Computed values

At the SevenNet-0+D3(BJ) (machine-learned potential) level, trigonal Zr₂SnS₅Se (space group P3m1, #156) shows a B0 of 46 GPa.